Simulation summary

When orthorhombic La2P (Pnnm, No. 58) is calculated with WC, the formation energy per atom is -0.9 eV atom⁻¹.
We ran HSE06 hybrid DFT on tetragonal ScCu2Si2 (I4/mmm, No. 139) and found that its calculated electronic band gap is 0.0 eV.
We ran HSE06 hybrid DFT on Sr2PdSn3 (Cm) and found that its near-Fermi-level density of states (DOS, window half-width ≈ 0.2 eV) is 0.232 states/eV per atom, its shear modulus (VRH average) is 29.33 GPa, its E_VRH is 73.76 GPa, its Poisson's ratio (Voigt–Reuss–Hill average) is 0.257, its polycrystalline P-wave velocity is 3.746 km/s and its S-wave velocity of the polycrystalline material is 2.141 km/s.
We ran GFN1-xTB (tight binding) on rhombohedral ordered Ga0.5Al0.5P0.75Sb0.25 (R3m, No. 160) and found that its shear modulus (VRH average) is 30.51 GPa, its E_VRH is 79.71 GPa, its elastic stiffness constant C11 is 113.4 GPa, its elastic stiffness constant C12 is 51.20 GPa, its elastic stiffness constant C13 is 39.03 GPa and its elastic stiffness constant C33 is 132.3 GPa.
We ran AM05 on Ti2CuAl2 (I4mm) and found that its near-Fermi-level density of states (DOS, window half-width ≈ 0.4 eV) is 0.724 states/eV per atom.
When tetragonal ScTaGa (P4/nmm, No. 129) is calculated with DFT (PBEsol) (remark: without LO-TO splitting), the highest Γ-point phonon frequency is 234 1/cm.
We ran PET-OMat-S (machine-learned potential) on Ti3Cd2 (R-3m) and found that its lowest optical phonon frequency at Γ (imaginary shown as negative) is 97.68 1/cm.
When rhombohedral TaV2MoO6 (R3, No. 146) (5 GPa) is calculated with DFT (PBEsol) (remark: doubtful: it relaxed to a cell whose proportions differ from the given one's by over 8%), the volume per atom is 10 Å³/atom.
When Sr2BaCd (P4mm) is calculated with DFT (PBEsol), the calculated electronic band gap is 0.0 eV.
We ran revTPSS on tetragonal BaNi2Ga2 (I4/mmm, No. 139) (remark: doubtful: it includes the strain energy of another functional's geometry) and found that its formation energy per atom is -0.2 eV atom⁻¹.
We ran r2SCAN meta-GGA on tetragonal BaPdZn2Si (I4mm, No. 107) (strained +1.5% in shear between [110] and [001]) (remark: without LO-TO splitting) and found that its highest Γ-point phonon frequency is 268 1/cm.
We ran DFT (PBEsol) on NaBiHf2O6 (Imm2) and found that its hole effective mass (harmonic mean over directions) is 1.645 m_0.